ScRhPt2 (P4/mmm) by r2SCAN → D(E) averaged from about 0.2 eV below to about 0.2 eV above E_F 0.803 states/eV per atom, mean carrier speed at the Fermi energy 4.468 10⁵ m/s
HfZnCuAl (#216) by PBEsol (remark: doubtful) → D(E) averaged from about 0.2 eV below to about 0.2 eV above E_F 0.294 states/eV per atom, mean carrier speed at the Fermi energy 5.175 10⁵ m/s
Ti4Al3 (I4/mmm) by HSE12s → D(E) averaged from about 0.2 eV below to about 0.2 eV above E_F 0.884 states/eV per atom
CuZr₂ (#12), at 7.5 GPa by r2SCAN → D(E) averaged from about 0.2 eV below to about 0.2 eV above E_F 0.894 states/eV per atom